Simulation summary

| Formula | Symmetry | System | Method | Remark | γ_surf [J/m2] |
|---|---|---|---|---|---|
| (131)-oriented CsAgZrS3 surface | No. 63 | - | r2SCAN+rVV10 | - | 0.52 |
| (113)-oriented Na7Li surface | No. 123 | - | r²SCAN | - | 0.26 |
| (11-3)-oriented Li2Ca6Mg3ZrS12 surface | No. 8 | - | r2SCAN+rVV10 | - | 0.85 |
| (110)-oriented B2 CuBe surface | - | - | r²SCAN | - | 1.96 |
| CuAl2Cr3S8 | R3m | (11-20) surface | r²SCAN | - | 0.86 |
| (510)-oriented Co7Al3 surface | No. 12 | - | r²SCAN | - | 2.26 |
| (100)-oriented InSn2Se2Br surface | No. 11 | - | r2SCAN+rVV10 | - | 0.28 |
| (100)-oriented PbSm2ZrO7 surface | No. 74 | - | r²SCAN | - | 1.15 |
| (3-1-21)-oriented Ba9Pd6N2 surface | No. 148 | - | r²SCAN | - | 0.48 |
| (101)-oriented Pt14CuGe surface | No. 123 | - | r²SCAN | - | 1.60 |
| (010)-oriented ScRh5Al7 surface | No. 44 | - | GGA-PBEsol | - | 1.70 |
| (111)-oriented NaLiCa2Lu2Si2O8F4 surface | No. 43 | - | r²SCAN | may be polar | 1.23 |
| (150)-oriented Zr6GeSi surface | No. 81 | - | r²SCAN | - | 1.90 |
| (-111)-oriented Ag23PbCdO4(PO4)7 surface | No. 1 | - | r²SCAN | - | 0.47 |
| SrCu9Al4 | I4/mcm | (103) surface | r²SCAN | - | 1.49 |
| (100)-oriented SrBi2O4 surface | No. 12 | - | r2SCAN+U | - | 0.06 |
| Sc2WOs3 | P-3m1 | (10-10) surface | r²SCAN | - | 2.61 |
| (100)-oriented Cu12Si surface | No. 204 | - | r²SCAN | - | 1.62 |
| Y5GaSiS3 | Cm | (001) surface | r²SCAN | - | 0.96 |
| (11-20)-oriented CaMgS2 surface | No. 156 | - | r2SCAN+rVV10 | - | 0.70 |
| PtZn3 | Pmmn | (010) surface | r²SCAN | - | 1.12 |
| (213)-oriented Rh2HfIn surface | No. 139 | - | r²SCAN | - | 1.90 |
| (14-50)-oriented Zr3WOs3 surface | No. 148 | - | r²SCAN | - | 2.49 |
| (0001)-oriented Ni4Al7Se2 surface | No. 164 | - | r²SCAN | - | 0.03 |
| (30-1)-oriented CuNbO3 surface | No. 12 | - | r²SCAN | - | 0.48 |
| (11-24)-oriented YNb3Se6 surface | No. 182 | - | r²SCAN | - | 1.00 |
| (112)-oriented Ir2Ga surface | No. 10 | - | r²SCAN | - | 1.82 |
| (11-20)-oriented CaPd4Al surface | No. 191 | - | r²SCAN | - | 1.41 |
| (111)-oriented Sc2Si3 surface | No. 63 | - | r²SCAN | - | 0.93 |
| (112)-oriented Na2MgSiTe4 surface | No. 82 | - | r2SCAN+rVV10 | - | 0.40 |
| (C3AsN3F8)3(C3AsN3IF7) | No. 1 | (001) slab | r2SCAN+rVV10 | - | 0.06 |
| SbI | C2/m | (001) surface | r2SCAN+rVV10 | - | 0.14 |